DFT results

Hf$_{6}$NiSe$_{2}$ (#157) by LDA → density of states within about 0.4 eV of the Fermi energy 0.636 states/eV per atom
Ni$_{2}$In$_{3}$Sn (#224) by r²SCAN (remark: doubtful) → density of states within about 0.4 eV of the Fermi energy 0.459 states/eV per atom, mixing enthalpy with respect to Fm-3m NiSn$_{2}$ and Fm-3m NiIn$_{2}$ -16.05 meV per atom
In$_{3}$AlN$_{2}$P$_{2}$ (#25) by HSE → density of states within about 0.4 eV of the Fermi energy 0.056 states/eV per atom
Hg$_{2}$PCl$_{2}$ (#12), Cu atom occupying a Hg lattice site (CuHg) (next to 1 Cl and 1 P), 1/12 substitution by HSE (remark: doubtful) → computed largest gap near E$_{F}$ 1.517 eV
(1 1 0) RuPt$_{3}$ surface (#123), 7.7-Å-thick slab by r²SCAN → mean NN distance 2.616 angstrom, slab thickness between the outermost nuclei 5.784 angstrom, shortest nearest-neighbor distance 2.536 angstrom
Sc$_{5}$In$_{2}$Al (#69), Zn atom occupying an Al lattice site (ZnAl), 1/4 substitution by GGA-PBEsol (remark: doubtful: it relaxed to a cell whose proportions differ from the given one's by over 8%) → density of states within about 0.4 eV of the Fermi energy 1.188 states/eV per atom
(1 1 0) Sc$_{3}$Te$_{2}$Se$_{2}$ surface (#12), 7.4-Å-thick slab by HSE → E$_{vac}$ − E$_{F}$ 4.0 eV
TiMo$_{3}$Se$_{8}$ (#187), neutral H interstitial defect (H$_{i}$), 36-atom simulation cell by r2SCAN+D3(BJ) → density of states within about 0.4 eV of the Fermi energy 0.206 states/eV per atom
MgSc2InN (P4/mmm), neutral Sc vacancy, 30-atom cell by r²SCAN → density of states within about 0.4 eV of the Fermi energy 0.319 states/eV per atom
alpha-PbO2-type GeO$_{2}$ (#60), Au atom occupying a Ge lattice site (AuGe), 1/16 substitution by HSE → unit-cell edge length a 4.320 angstrom, cell length b 5.326 angstrom, c-axis length 4.820 angstrom, average bond length at the dopant site (6 nearest neighbors) 2.027 angstrom, per-atom volume change ΔV/V$_{0}$ 1.709 %
Zn3SeTe2 (P63mc) by PET-OMat-S (machine-learned potential) → lowest optical phonon frequency at Γ (imaginary shown as negative) 24.84 cm⁻¹
Nb$_{3}$S$_{4}$ (#176), C atom occupying a S lattice site (CS) (6-fold site), 1/16 substitution by r²SCAN → energy of substitution 2.5 eV
EuCrO$_{3}$, (001) thin film, thickness ~8 Å, S replacing the outermost O atoms by HSE → E$_{vac}$ − E$_{VBM}$ 6.5 eV
Nb$_{3}$W$_{2}$Mo$_{4}$ (#164) by r²SCAN → unit-cell edge length a 4.512 angstrom, c-axis length 8.346 angstrom, calculated density 11.62 g cm⁻³, mean NN distance 2.745 angstrom, shortest nearest-neighbor distance 2.741 angstrom
(10-10) BaZrNb$_{2}$O$_{8}$ surface (#164), 5.1-Å-thick slab by r²SCAN → computed band gap 1.7 eV
CdSbP (C2), Te substituting for Sb, 1 in 8 by r2SCAN+SOC (remark: doubtful: it includes the strain energy of another functional's geometry) → energy of substitution 0.3 eV
WOI3 (P42/mnm), neutral O interstitial, 40-atom cell, from the pure elements by r2SCAN+rVV10 → E$_{f}$ -1.4 eV
(0 0 1) FeAlGe surface (#129), 10.9-Å-thick slab by rev-vdW-DF2 → density of states within about 0.2 eV of the Fermi energy 0.580 states/eV per atom
Cs$_{2}$HfBr$_{2}$Cl$_{3}$I (#42) by r²SCAN → heat of formation -2.1 eV atom⁻¹
ZrGeSeTe$_{3}$ (#36), isolated sheet, 2 monolayers by rVV10 → directional harmonic mean hole mass ⟨1/m$_{h}$*⟩⁻¹ 0.998 m_0
MnCo5Ga6 (Immm), (001) surface, 6.0 Å film by r²SCAN (remark: doubtful) → density of states within about 0.2 eV of the Fermi energy 0.344 states/eV per atom, degree of spin polarisation around E$_{F}$ -0.12 %, maximum local spin moment 3.602 Bohr magnetons
(0 1 0) MnVSb$_{2}$O$_{8}$ surface (#65), 9.8-Å-thick slab by HSE (remark: doubtful) → computed band gap 1.2 eV
Sb$_{2}$SeTe$_{2}$, neutral antisite Te on the Se sublattice (TeSe) in a sheet, 20-atom supercell, referenced to the pure elements by HSE (remark: doubtful: it includes the strain energy of another functional's geometry) → E$_{f}$ 0.1 eV
(1 0 0) MgVGe surface (#129), 3.8-Å-thick slab by HSE → E$_{vac}$ − E$_{F}$ 4.1 eV
(1 0 0) TiRh$_{2}$Al surface (#139), 6.2-Å-thick slab by r²SCAN → density of states within about 0.2 eV of the Fermi energy 0.893 states/eV per atom
TiPd$_{2}$, (001) thin film, thickness ~9 Å, Au replacing the outermost Pd atoms by optB88-vdW → density of states within about 0.2 eV of the Fermi energy 0.947 states/eV per atom
B1 CdS by r2SCAN+rVV10 → onset energy of strong light absorption (abs. coeff. 10/μm) 3.017 eV, reflectance (589 nm) 26.15 %, 589 nm refractive index 3.093, k (589 nm) 0.000, 193 nm refractive index 1.616, k (193 nm) 1.927 [expt.: CdS (P63mc): refractive index = 2.32]
ScHfP$_{2}$ (#166) by GGA-PBEsol → elastic constant C$_{13}$ 90.01 GPa, elastic constant C$_{33}$ 199.0 GPa, elastic constant C$_{44}$ 108.5 GPa, ν$_{VRH}$ 0.239, longitudinal wave velocity of the polycrystalline aggregate 5.905 km s⁻¹, transverse elastic wave velocity in the polycrystal 3.458 km s⁻¹
TaSnPtS$_{6}$, neutral vacant S site (VS) (next to 1 Ta) in a sheet, 27-atom supercell, referenced to the pure elements by rev-vdW-DF2 (remark: doubtful: it includes the strain energy of another functional's geometry) → E$_{f}$ 1.4 eV
Pd5Zn (P-62m) by LDA → density of states within about 0.2 eV of the Fermi energy 1.432 states/eV per atom
TaMoN (#129), La atom occupying a Ta lattice site (LaTa), 1/8 substitution by HISS → density of states within about 0.4 eV of the Fermi energy 0.189 states/eV per atom
In2GaAs2Sb (I-4m2), (100) surface, 6.4 Å film by HSE → computed direct band gap 0.936 eV